Crystal & Space group & Method & Remark & Magnetic moment per atom [μB/atom] \\
\hline
Pb6Y2HfSn2Te13 & P-1 & r2SCAN+rVV10 & - & 0.00 \\
Zn$_3$Ga$_7$Ge$_3$N$_{13}$ & P6$_3$ & r2SCAN & - & 0.00 \\
Cs4Na2La2H3F9 & Pm-3m & r2SCAN & - & 0.00 \\
Y$_5$W$_2$O$_{12}$ & C2/m & r2SCAN+U & the magnetic order is undecided & 0.05 \\
ordered Mg$_{0.5}$Zn$_{0.5}$F$_2$ & Cmcm & r2SCAN & - & 0.00 \\
Be$_3$GePN$_5$ & P-4 & r2SCAN & - & 0.00 \\
Nb$_6$Si$_7$As$_5$ & P4mm & r2SCAN & - & 0.00 \\
Fe$_3$Au$_2$Al$_2$ & I4/mmm & r2SCAN & - & 0.00 \\
ordered Mg$_{0.75}$Zn$_{0.25}$O & R-3m & HSE06 & - & 0.00 \\
NaMg$_4$Ta$_4$WRu$_2$ & P4/mmm & r2SCAN & - & 0.00 \\
MnFe$_3$Co$_4$ & R-3m & r2SCAN & - & 2.37 \\
RbHfAsS & P4/nmm & r2SCAN & - & 0.00 \\